DFT results

Ge1 Pt4 Sc2 Si1 (Amm2, No. 38); GGA-PBEsol; polycrystalline longitudinal sound velocity 4.723 km s⁻¹; aggregate shear-wave velocity V_S 2.391 km s⁻¹; elastic Debye temperature θ_D 316.9 K
Pt2 S1 Se2 Te1 (Pm, No. 6), Sb-for-Te substitution (site 2 of 2), 1 out of 4; rev-vdW-DF2; average DOS within approximately ±0.4 eV of the Fermi level 0.242 states/eV per atom
2H-WTe2, freestanding sheet, 2L; PBE0@PBE; ionization energy 5.19 eV
As1 Ga1 Si1 Te1 (P3m1, No. 156), freestanding sheet, 2L; r²SCAN+D4 (remark: doubtful); EA 4.51 eV
Al1 Nb3 Pt1 W3 (R3, No. 146); PET-OMat-S (machine-learned potential); formation enthalpy -0.18 eV atom⁻¹
(110) Ga1 Rh1 Ru1 Zr1 surface (F-43m, No. 216), 8.8 Å thick film; r2SCAN meta-GGA; average DOS within approximately ±0.2 eV of the Fermi level 0.444 states/eV per atom
Ag1 Ba4 Mg3 (P4/mmm, No. 123), Pb-for-Mg substitution (14-fold site), 1 out of 12; r2SCAN meta-GGA; average DOS within approximately ±0.4 eV of the Fermi level 0.867 states/eV per atom
TlInBr3 (R3), Hg substituting for In (site 2 of 2), 1 in 6; HSE06 hybrid DFT (remark: doubtful); net spin magnetization integrated over the cell 0.500 μ_B; maximum site-projected spin moment 0.164 μ_B